Computed values

Within one-shot HSE06 on r2SCAN+rVV10 orbitals and geometries, a free-standing HfO2 slab (parent phase: antipolar orthorhombic Pbca, orientation: (210), cation layers: 3) (10.0 x 5.2 x 5.0 Å reference cell for hkl, uncovered surfaces) (remark: this method missed its lab check; it may have no barrier to the lower form; only metastable; the k-mesh can miss a band edge) is found to have an ionization energy from the bulk VBM at the surface with the higher vacuum level of 6.92 eV and an ionisation potential from the bulk valence band maximum at the lower-vacuum-level face of 6.89 eV.
Within ωB97M-V//ωB97X-D3(BJ), the gas-phase dissociative ionization e⁻ + SiF3(OMe) → SiF2(OMe)⁺ + F + 2 e⁻ (remark: not checked against measurements) is found to have a thermodynamic threshold (T = 0 K) of 14.81 eV.
Sn on Ru's site at the top of the slip by 1/3[-12-10] on (10-10) in Ru (space group P63/mmc) was studied in RPBE on r2SCAN geometries (remark: not checked against measurements), where its segregation energy at the site closest to the fault plane (negative = bound) equals -0.700 eV and its segregation energy at the lowest-energy site near the fault (negative = bound) equals -0.693 eV.
dissociative ionization of gaseous InCl3(NH3) by electron impact to give InCl3 + NH3⁺ + 2 e⁻ was studied in CCSD(T)//ωB97X-D3(BJ) (remark: not checked against measurements), where its thermodynamic threshold (T = 0 K) equals 11.38 eV.